Simulation summary

DFT (r2SCAN) run on tetragonal Fe₂Co₂NiIrAl₂ (#115) finished: μ0M = 1.25 T, Fermi-level spin polarization = -20 %
r²SCAN+U+rVV10 run on KCu2FeCl6 (P-1) finished: μ0M = 0.26 T, Fermi-level spin polarization = -100 %
DFT (r2SCAN) run on orthorhombic NiIrPt₂ (#65) finished: μ0M = 0.32 T, Fermi-level spin polarization = -13 %
DFT (r2SCAN) run on orthorhombic Mn₆Co₅Ni (#71) finished: μ0M = 2.11 T, Fermi-level spin polarization = 84 %
r²SCAN+rVV10 run on rhombohedral CrSnSe₃ (#148) finished: μ0M = 0.29 T
DFT (r2SCAN) run on RhPdPt6 (P4/mmm) finished: μ0M = 0.38 T, Fermi-level spin polarization = -7 %
DFT (r2SCAN) run on monoclinic CrNi₆Pt₂ (#12) finished: μ0M = 0.82 T, Fermi-level spin polarization = -29 %
DFT (r2SCAN) run on tetragonal Ca₆Al₂N (#139) finished: μ0M = 0.078 T, Fermi-level spin polarization = 16 %
DFT (r2SCAN) run on cubic Mn₃GaN (manganese gallium nitride) (#221) finished: μ0M = 0.64 T, Fermi-level spin polarization = -13 %
DFT (r2SCAN) run on orthorhombic CeIr₂B₂ (#70) finished: μ0M = 0.17 T, Fermi-level spin polarization = 29 %
r²SCAN+U run on triclinic Li₄Cr₃(CO₃)₆ (#2) finished: μ0M = 0.38 T
DFT (r2SCAN) run on trigonal NaNpTaO₆ (#163) finished: μ0M = 0.091 T